Calculated properties

Calculations on aqueous [Fe(OH)4]⁻ (tetrahedral, sextet) with B3LYP-D4/C-PCM with no outer waters yield a bond length from Fe to hydroxide of 1.895 Å. With B3LYP-D4/C-PCM with no outer waters, we obtain for the monocation [Fe(OH)2(H2O)4]⁺ in water solution (distorted octahedral, sextet) a bond length from Fe to hydroxide of 1.866 Å, a shortest bond length from Fe to water of 2.157 Å and a longest bond length from Fe to water of 2.218 Å.